crystal & space group & case & theory & remark & result \\
\hline
a-InGaZnO$_{4}$ cooled at a rate of 3 × 10¹² K/s & - & Ga atom (neighbours O at 1.79, 1.80 and 1.85 Å; H at 1.68 Å; nearest metal Zn at 2.96 Å; 1.64 Å from the defect) at an O vacancy holding one H (charge +1; as H on metal; the missing O was bonded to 2 In, 1 Ga and 1 Zn; nearest metals Ga at 1.6 Å, Zn at 2.0 Å, In at 2.2 Å, In at 2.6 Å and Zn at 3.3 Å) & r2SCAN ΔSCF & not checked against measurements; a learned potential made the glass; without the cell's charged background, about 0.2 eV higher per unit of positive charge & Ga 2p core-level binding energy shift relative to the Ga average in the defect-free film 0.37 eV \\
beta-Ga2O3 & C2/m & interstitial C, charge +2, atom: Ga with 3 O at 1.81 to 1.85 Å and 1 C at 1.96 Å, 2.0 Å from the defect & r2SCAN ΔSCF & such values missed their lab check, which had only other elements & Ga 2p core-level shift relative to the same site in the perfect crystal 0.68 eV; Ga 2p BE shift referenced to the mean over Ga sites in the pristine host 0.73 eV; initial-state component of the gallium 2p XPS chemical shift, referenced to the same crystallographic site in the defect-free host 0.87 eV; final-state term of the Ga 2p CLS (referenced to the equivalent site in the defect-free bulk) -0.19 eV \\